Simulation summary

Formula & Symmetry & Method & Heat of formation [eV atom⁻¹] & expt. \\
\hline
UOs$_{3}$Si$_{2}$ & #191 & r2SCAN meta-GGA & -0.37 & - \\
MgGa$_{3}$ & #139 & DFT (PBE) & -0.08 & - \\
CsPaF$_{6}$ & #194 & r2SCAN meta-GGA & -3.83 & - \\
NaClO4 & F-43m & DFT (PBE) & -0.44 & NaClO4 (Cmcm): formation enthalpy = -382.8 kJ/mol (298 K) \\